Computed values

| crystal | symmetry | system | theory | volume [Å³/atom] |
|---|---|---|---|---|
| ClISr | P3m1 | - | DFT (LDA) | 33 |
| Ti3Ir2Pt | P4/mmm | -1.2% biaxial strain in the (001) plane | DFT (PBEsol) | 15 |